Simulation summary

compound & system & theory & remark & co-adsorption energy of both molecules before reaction (negative if bound) [eV] \\
\hline
OH-terminated a-SiO2, 4.1 OH/nm² & etch step (*O)SiF3 + HCl(g) + H2O(g) → *OH + H2O(g) + SiClF3(g) (HCl breaking the last Si-O back bond, with H2O as the proton's relay; once the site has reacted with 2 HF), initial bond lengths at one Si site: Si–F 1.56, 1.57, 1.57 Å, Si–O 1.60 Å, cell area 1.45 nm² & HSE06-D3(BJ)//r²SCAN+rVV10 & not checked against measurements; a proton is already shared or passed in the adsorbed state; one patch of a glass that a learned potential made; one site of one small amorphous model; the surface is metastable, as it has a lower form & -0.95 \\
amorphous Si3N4 slab bearing 4.3 NH2 and 4.3 NH per square nanometer of surface & etch step (*N)SiF3 + HF(g) + H2O(g) → *NH + H2O(g) + SiF4(g) (HF breaking the last Si-N back bond, with H2O as the proton's relay; once the site has reacted with 2 HF), Si site with initial Si-F bond lengths of 1.58, 1.58 and 1.58 Å and Si-N of 1.67 Å, cleavage of the 1.67 Å bond, 1.16 nm² surface cell & rev-vdW-DF2//r²SCAN+rVV10 & not checked against measurements; a proton is already shared or passed in the adsorbed state; one patch of a glass that a learned potential made; one site of one small amorphous model; the surface is metastable, as it has a lower form & -1.36 \\